We ran DFT (PBEsol) on K$_{4}$Pt$_{2}$SeS$_{3}$ (space group C2) and found that its bulk modulus B is 37 GPa. When Sn$_{2}$Pt$_{2}$S$_{6}$TeSe (space group Cm) is calculated with rVV10, the bulk modulus B is 42 GPa. When KNa$_{2}$Sb (space group Fm$\bar{3}$m) is calculated with PET-OMat-S (machine-learned potential), the bulk modulus B is 18 GPa. When Ta$_{2}$Pd$_{3}$Ru$_{3}$Si$_{4}$ (space group I4/mmm) is calculated with hybrid DFT (HSE06), the bulk modulus B is 237 GPa. When SrLu$_{2}$S$_{2}$H$_{4}$ (space group I4/mmm) is calculated with SevenNet-0 (machine-learned potential), the bulk modulus B is 85 GPa. When MgGeSe$_{3}$ (space group R$\bar{3}$) is calculated with MACE-MPA-0 (machine-learned potential), the bulk modulus B is 51 GPa. We ran DFT (PBEsol) on FrOsF$_{6}$ (space group R$\bar{3}$m) and found that its bulk modulus B is 12 GPa. We ran MACE-MPA-0 (machine-learned potential) on Lu2In2GaN5 (space group R-3m) and found that its bulk modulus B is 165 GPa. When Zr$_{4}$GaSiC$_{2}$ (space group P$\bar{6}$m2) is calculated with DFT (PBEsol), the bulk modulus B is 148 GPa. We ran DFT (PBEsol) on La$_{2}$LiCuSi$_{2}$ (space group P$\bar{6}$m2) and found that its bulk modulus B is 73 GPa. When Mg7ZnSn4 (space group P-43m) is calculated with PBEsol+D3(BJ), the bulk modulus B is 49 GPa. We ran DFT (PBEsol) on Ti$_{6}$PdSb (space group Pm$\bar{3}$) and found that its bulk modulus B is 138 GPa. We ran DFT (PBEsol) on NaSrInF$_{6}$ (space group P312) and found that its bulk modulus B is 50 GPa. We ran DFT (r2SCAN) on Zr$_{2}$FeZn (space group P4/mmm) and found that its bulk modulus B is 108 GPa. When GaAlBSb$_{3}$ (space group Imm2) is calculated with PBEsol+D3(BJ)-ATM, the bulk modulus B is 70 GPa. When Nb2V2CN3 (space group P3m1) is calculated with DFT (PBEsol), the bulk modulus B is 324 GPa. We ran DFT (r2SCAN) on cotunnite-type magnesium hydride and found that its bulk modulus B is 65 GPa. When MgH2 (TiO2 type, P42/mnm) is measured, the bulk modulus is 45 GPa. When YLuO$_{3}$ (space group R32) is calculated with DFT (PBEsol), the bulk modulus B is 154 GPa. We ran BEEF-vdW on LiIrTe2 (space group R-3m) and found that its bulk modulus B is 45 GPa. We ran DFT (r2SCAN) on GeSi$_{11}$ (space group Pmm2) and found that its bulk modulus B is 95 GPa. When CsKPbF$_{6}$ (space group P312) is calculated with DFT (PBEsol), the bulk modulus B is 16 GPa. We ran DFT (PBEsol) on KLaTi2O6 (space group P4/mmm) and found that its bulk modulus B is 191 GPa. We ran DFT (PBEsol) on Zr3Pt2 (space group P-3m1) and found that its bulk modulus B is 135 GPa. We ran DFT (PBEsol) on Hg$_{3}$PtSn$_{8}$ (space group Pm$\bar{3}$m) and found that its bulk modulus B is 58 GPa. We ran rVV10 on CaSn$_{2}$Br$_{6}$ (space group R$\bar{3}$m) and found that its bulk modulus B is 19 GPa. When Sr$_{2}$AgAuPd$_{2}$Si$_{4}$ (space group C222) is calculated with SevenNet-l3i5 (machine-learned potential), the bulk modulus B is 87 GPa. We ran DFT (PBEsol) on Ga$_{3}$AlAs$_{2}$Sb$_{2}$ (space group P3m1) and found that its bulk modulus B is 59 GPa. When NbRh$_{2}$ (space group Fd$\bar{3}$m) is calculated with hybrid DFT (HSE06), the bulk modulus B is 266 GPa. We ran DFT (PBEsol) on SrRhCoP$_{2}$ (space group I$\bar{4}$m2) and found that its bulk modulus B is 95 GPa. When AuRhTe$_{2}$ (space group R$\bar{3}$m) is calculated with MACE-MPA-0 (machine-learned potential), the bulk modulus B is 71 GPa. We ran PET-OMAD-S (machine-learned potential) on ordered Al$_{0.5}$In$_{0.5}$N (space group Pmc2$_{1}$) and found that its bulk modulus B is 161 GPa. When HgCd$_{2}$STe$_{2}$ (space group Cm) is calculated with DFT (r2SCAN), the bulk modulus B is 46 GPa.